Calculated properties

According to GW (G0W0@r2SCAN), cyclododecasulfur (sulfur) (biaxially strained by -1.5% in the (001) plane) has a calculated energy gap of 3.54 eV. When unstrained S (Fddd) is measured, the band gap is 2.6 eV (300 K). At the HSE level, ordered Ga0.8Al0.2As0.6Sb0.4 [Imm2, #44] ((100) in-plane biaxial strain of +1.5%, no out-of-plane cell relaxation) shows a calculated energy gap of 0.74 eV. According to rVV10, C8H5FN4 [P-1, #2] (under an applied pressure of 3 GPa) has a V/N of 8.7 Å3/atom. At the Stillinger-Weber (force field) level, CdZn4S3Se2 [I-4m2] shows an incompressibility of 75 GPa. At the SCAN level, cadmium oxide [Fm-3m, #225] (ε_[001] = -4.5%, uniaxial) shows a calculated energy gap of 0.00 eV. Measurements on unstrained CdO (Fm-3m) find an optical gap of 2.5 eV. According to HSE, Zn3PbHg2S6 [P1] (on the lattice of Zn3CdHg2S6) has a Debye temperature (elastic) of 177.9 K. At the r²SCAN level, Ta2NiMo6 [C2/m, #12] shows a mean bond length between the Ni site and its 8 nearest neighbours of 2.732 Å. At the GGA-PBEsol level, ErRu2GeC [Cmcm, #63] shows a mass density of 9.916 g/cm3, a nearest-neighbor distance averaged over all atoms of 2.136 Å, a lattice parameter a of 3.817 Å, a unit cell dimension b of 11.03 Å, a length of lattice vector c of 7.225 Å and a mean bond length between the Er site and its 4 nearest neighbours of 2.674 Å.